1. FeSe, sheet, +2% biaxial strain in its plane: DFT-PBEsol (remark: doubtful) average nearest-neighbor distance 2.282 angstrom, geometric thickness (center to center of the outermost atoms) 2.683 angstrom, minimum distance from Fe to its nearest neighbors 2.282 angstrom, longest Fe bond length in the first coordination shell 2.610 angstrom
2. SrLiSn in P63/mmc, +1.5% biaxial strain in the (0001) plane: DFT-PBEsol energy relative to the unstrained structure 2.865 meV/atom, average in-plane stress (tensile positive) 1.224 GPa